compound, case, functional, remark, A_iso(¹⁹⁵Pt) [MHz]
rocksalt MgO, "substitutional platinum impurity at the magnesium site, charge +1, spin 1/2, about D4h symmetry, nucleus: Pt with 6 O at 2.06 to 2.26 Å, part of the defect and with the most spin", DD-PBE0 on HSE06 geometries, "transition-metal guests' couplings missed their lab check; much of the isotropic part may be the PAW potential's error; the orbital term is left out, and may be large", -272